compound & symmetry & method & net magnetic moment [μB/atom] \\
\hline
Ca$_{5}$Mo$_{2}$Re$_{6}$O$_{32}$ & P$\bar{1}$, #2 & r2SCAN meta-GGA & 0.0 \\